Computed values

bare, unpassivated (110) RuAl, surface Ru atom (bonded to 6 Al and 4 Ru, and to 2 C of the adsorbate; 0.2 Å above the adsorbate-free surface's top heavy atom) beside intact adsorbed thiophene, adsorbate coverage of 1.00 per nm²; PBEsol ΔSCF on r²SCAN+rVV10 geometries (remark: its lab check passed, but had no case like this; its calibration, in a metal, may not carry over; at best metastable, as a reacted form is lower); Ru 3d5/2 BE (vs. E_F, one-point calibration to experiment) 278.96 eV
adsorbate-free Ru(0001), surface Ru atom (bonded to 9 Ru, and to 2 C and Ru of the adsorbate; 0.2 Å above the adsorbate-free surface's top heavy atom) beside reacted (benzene)(1,3-cyclohexadiene)ruthenium (split into C12H13Ru (on Ru) and H (on Ru)), adsorbate coverage of 0.99 per nm²; PBEsol ΔSCF on r²SCAN+rVV10 geometries (remark: its lab check passed, but had no case like this; other products may be lower); Ru 3d5/2 BE (vs. E_F, one-point calibration to experiment) 279.95 eV; ruthenium 3d5/2 core-electron binding energy shift (ΔCEBE) from the same level in the substrate -0.05 eV